Cu6DyNaO8 in No. 200 was studied in r2SCAN+U (remark: 4f moments left out), where its total magnetic moment per atom equals 0.00 μB/atom.

Within PBE0, ScGaO3 in C2/m is found to have a total magnetic moment per atom of 0.00 μB/atom.